Simulation summary

Crystal & Space group & System & Method & Remark & Result \\
\hline
amorphous gallium zinc oxide with an atomic Ga:Zn ratio of 1:5 & - & O atom (bonded to 1 Ga and 2 Zn; to 1 Ga and 3 Zn without the defect; 3.77 Å from the defect) at interstitial H (charge -1; as a hydroxyl; nearest metals Zn at 2.4 Å, Zn at 2.6 Å, Zn at 2.7 Å, Zn at 2.7 Å and Zn at 2.7 Å) & HSE06 on r²SCAN geometries & such values missed their lab check; a learned potential made the glass; metals trap two of the electrons, and in HSE06 such forms are almost never as stable as charge +1; includes a lasting rearrangement of the glass & ¹⁷O quadrupolar coupling constant C_Q 4.44 MHz \\
ordered Hf₀.₅Zr₀.₅O₂ & Pc & La-F pair (La_{Hf}–F_{O}), polar orthorhombic phase, Hf and Zr in alternate (001) planes, charge +1, spin 1/2, on the O site with 1 Hf and 2 Zr at a mean 2.11 Å, about C1 symmetry, nucleus: F with 2 Zr at 2.12 to 2.21 Å and 1 La at 2.45 Å, part of the defect, 3.41 Å from the atom with the most spin & PBEsol on HSE06 geometries & a lower, rearranged state exists & atomic spin population (Voronoi partitioning) 0.000 electrons \\
Mo in place of one Co atom 3.8 Å below the Co/Si-terminated CoSi2(110) surface & - & - & rev-vdW-DF2 & metastable, as the impurity lies lower away from the site & height of Mo relative to the top atomic plane of the clean surface -3.25 Å; displacement Δr of Mo from its nominal lattice site 0.54 Å; Mo–Si NN distance 2.48 Å; QTAIM charge of Mo 0.00 e; Δr_max (host atoms) 0.75 Å \\
amorphous gallium zinc oxide with an atomic Ga:Zn ratio of 5:1 & - & Ga atom (bonded to 4 O at 1.83 to 1.98 Å), quenched, defect-free, sample ID 8 & HSE06 on r²SCAN geometries & such values missed their lab check; a learned potential made the glass & C_Q(⁷¹Ga) -26.9 MHz \\
orthorhombic Hf₀.₅Zr₀.₅O₂(100) slab supported on non-crystalline SiO₂ & - & O atom (bonded to 2 Zr at 2.11 to 2.24 Å and 2 Hf at 2.15 to 2.17 Å; 2.5 Å from the defect's centre; 5.2 Å into the orthorhombic Hf0.5Zr0.5O2 from the interface) at an O vacancy (charge -2; 4.5 Å into the orthorhombic Hf0.5Zr0.5O2 from the interface) in a stack & HSE06 ΔSCF & atoms' shifts narrowly missed their lab check; one small model of the interface; the alloy is an ordered stand-in & ΔBE (O 1s, same atom, with defect minus without) -0.26 eV \\
HNMe2 adsorbed on bare anatase TiO2(001) & - & non-dissociative adsorption, θ = 0.78 nm⁻² & r²SCAN+rVV10 & the real surface's reconstruction is left out; the surface is metastable, as it has a lower form; a bond of the surface opens & deformation energy of the surface 0.63 eV; adsorbate preparation energy 0.10 eV; adsorbate-surface interaction energy relative to the deformed fragments -2.80 eV; dispersion component of the adsorption energy from the nonlocal correlation functional -0.24 eV \\
beta-Ga₂O₃ & C2/m & H-N pair (Hᵢ–N_{O}), at the O site with 3 Ga neighbors (average distance 1.91 Å), spin moment 1 μB in the +3 charge state and 0 μB in the +2 charge state, with the +2 charge state in a metastable structure & DD-r²SCAN & the pair isn't bound at some charges & ε(+3/+2) − Ev 2.68 eV; Ec − ε(+3/+2) 2.86 eV \\
O-deficient Sr-doped monoclinic HfO₂ (P21/c), 3.12% of cations replaced by Sr, 1.56% of O sites vacant to balance the dopant and 3.12% more vacant and uncompensated & - & zero pressure, one Hf₃₁SrO₆₁ SQS & r2SCAN meta-GGA & not checked against measurements & orientationally averaged static dielectric constant, clamped cell 18.0; mean optical dielectric constant 4.92; lowest eigenvalue of the clamped static dielectric tensor 15.0; intermediate principal static dielectric constant at constant strain 18.8; ε_max^S (static, largest principal value) 20.3 \\
amorphous gallium zinc oxide with an atomic Ga:Zn ratio of 1:1 & - & O atom (neighbours Ga at 1.85 Å (which has 4 O), Ga at 1.89 Å (4 O), Ga at 1.98 Å (3 O); 3.07 Å from the defect) at an O vacancy (charge 0; the missing O was bonded to 1 Ga and 3 Zn; nearest metals Zn at 1.6 Å, Ga at 1.6 Å, Zn at 1.8 Å, Ga at 3.0 Å and Zn at 3.0 Å) & r2SCAN meta-GGA & not checked against measurements; a learned potential made the glass; with the core hole its sign may differ & initial-state O 1s core-level shift (CLS) from the mean O binding energy in the defect-free film 0.43 eV; initial-state O 1s core-level binding energy shift relative to the same atom in the defect-free structure -0.25 eV \\
Ni at the Σ7 (321)/[1̄11] symmetric tilt GB in bcc Mo & - & solute at the Mo site with the most free volume, 1 atom per 0.93 nm² & r2SCAN meta-GGA & this method missed its lab check & segregation energy from substitutional solution in bulk molybdenum (negative when the solute is bound) -0.07 eV \\
amorphous oxide with a metal composition of In:Ga:Zn = 1:3:6 & - & In atom (with a share of the trapped electrons; neighbours O at 2.12, 2.42 and 2.55 Å; H at 1.90 Å; nearest metal Ga at 2.74 Å; 1.69 Å from the defect) at an O vacancy with one H 2.4 Å away (charge -1; as H on metal; the missing O was bonded to 2 In, 1 Ga and 1 Zn; the metals nearest to the vacant site are In at 1.7 Å, Ga at 1.9 Å, Zn at 2.3 Å, In at 2.6 Å and Zn at 3.4 Å) & HSE06 on r²SCAN geometries & such values missed their lab check, which had only other elements; a learned potential made the glass; it may ionize in a larger cell; metals trap two of the electrons, and in HSE06 such forms are almost never as stable as charge +1; the sign means little, as η is near 1 & C_Q(¹¹⁵In) -355 MHz; electric-field-gradient (EFG) asymmetry η 0.89 \\
gaseous SiMeF2 & - & name: difluoro(methyl)silicon & binary-encounter-Bethe (BEB) theory on G0W0 levels//ωB97X-D3(BJ) & not checked against measurements & σ_ion (total, electron impact, 70 eV) 7.73 Å²; σ_ion (total, electron impact, 100 eV) 7.86 Å²; σ_ion (total, electron impact, 200 eV) 6.68 Å²; σ_ion (total, electron impact, 500 eV) 4.15 Å²; σ_ion (total, electron impact, 1000 eV) 2.57 Å² \\